Computed values

crystal & symmetry & system & method & remark & formation energy [eV per atom] & experiment \\
\hline
Bi$_{3}$AsSb$_{4}$Se$_{6}$Te$_{6}$ & Pm, monoclinic & - & PBE+D3(BJ) & - & -0.23 & - \\
AgPtNi$_{2}$Cd$_{3}$Sn$_{3}$ & Pm, monoclinic & - & MACE-MPA-0 (machine-learned potential) & - & -0.13 & - \\
B11 ZrAg & - & - & DFT-r2SCAN & - & -0.13 & - \\
HfPdSi & Pnma, orthorhombic & - & DFT-r2SCAN & - & -0.99 & - \\
SnPtS$_{4}$ & C2/m, monoclinic & - & rev-vdW-DF2 & - & -0.51 & - \\
Cd$_{2}$SSe & R$\bar{3}$m, rhombohedral & - & DFT-PBE & - & -0.48 & - \\
Ga2SeS & R3m & sheet, 1 layer & MACE-MPA-0+D3(BJ) (machine-learned potential) & - & -0.60 & - \\
Al$_{2}$SbAs & P$\bar{4}$m2, tetragonal & - & PET-OMat-S (machine-learned potential) & - & -0.28 & - \\
reidite (zirconium(IV) silicate) & - & - & DFT-PBEsol & - & -3.15 & ZrSiO4 (zircon, I41/amd): formation enthalpy -2033.4 kJ/mol \\
In5P2As3 & Imm2 & - & PET-OMat-S (machine-learned potential) & - & -0.23 & - \\
Sn3Si2Ge11 & Pm & - & r2SCAN+rVV10 & - & 0.07 & - \\
MnBiSbTe4 & R3m & - & DFT (LDA) & doubtful: it includes the strain energy of another functional's geometry & -0.09 & - \\
TiNi$_{2}$Al$_{3}$ & P$\bar{3}$m1, trigonal & - & DFT-PBE & - & -0.31 & - \\
In$_{8}$Te$_{2}$Se$_{5}$S & Pm, monoclinic & 2D sheet, 1 monolayer & MACE-MPA-0+D3(BJ) (machine-learned potential) & - & -0.39 & - \\
TaNbAsP & Imm2, orthorhombic & - & MACE-MPA-0 (machine-learned potential) & - & -0.75 & - \\
Bi3Te2Se & P3m1 & - & MACE-MPA-0+D3(BJ) (machine-learned potential) & - & -0.27 & - \\
W$_{2}$S$_{3}$Se & Pm, monoclinic & - & MACE-MPA-0+D3(BJ) (machine-learned potential) & - & -0.85 & - \\
Be2Pb2As3P & R3m & - & DFT-PBEsol & - & 0.10 & - \\
pyrite-type nickel disulphide & - & - & PET-OMat-S (machine-learned potential) & - & -0.26 & formation enthalpy -140 kJ/mol (298 K) \\
Al$_{4}$C$_{2}$Si & R$\bar{3}$m, rhombohedral & - & DFT-PBE & - & 0.00 & - \\
LiAlSiGeO$_{6}$ & C2, monoclinic & - & MS2 & doubtful: it includes the strain energy of another functional's geometry & -2.43 & - \\
Ge$_{7}$Si$_{5}$ & C2, monoclinic & - & DFT-r2SCAN & - & 0.01 & - \\
manganese(II) metaphosphate (MnP$_{2}$O$_{6}$) & P$\bar{3}$1m, trigonal & - & DFT-PBEsol & - & -1.98 & - \\
ScGa$_{3}$O$_{6}$ & R3, rhombohedral & - & DFT-PBEsol & - & -2.33 & - \\
BiSbSe2Te & - & sheet & SCAN & doubtful: it includes the strain energy of another functional's geometry & -0.18 & - \\
ScNbO4 & Cmc21 & - & DFT-PBE & - & -3.00 & - \\
MoSSe & P$\bar{3}$m1, trigonal & - & PBE+D3(BJ) & - & -0.83 & - \\
TaSnSe$_{4}$ & P2/m, monoclinic & 2D sheet, 1 monolayer & DFT (LDA) & doubtful: it includes the strain energy of another functional's geometry & -0.47 & - \\
SnAlInGeO$_{6}$ & R3, rhombohedral & - & DFT-PBEsol & - & -1.86 & - \\
AlB$_{5}$N$_{6}$ & P$\bar{6}$2m, hexagonal & - & DFT (LDA) & doubtful: it includes the strain energy of another functional's geometry & -1.32 & - \\
Ga$_{3}$Al$_{2}$BAsSb$_{5}$ & Cm, monoclinic & - & PET-OMat-S (machine-learned potential) & - & -0.02 & - \\
InGa$_{3}$Al$_{2}$As$_{4}$N$_{2}$ & Cm, monoclinic & - & LAK & doubtful: it includes the strain energy of another functional's geometry & -0.39 & - \\